DFT results

- Hf3Pt2S7Se3 (P3m1): v2-sregTM theoretical band gap 0.2 eV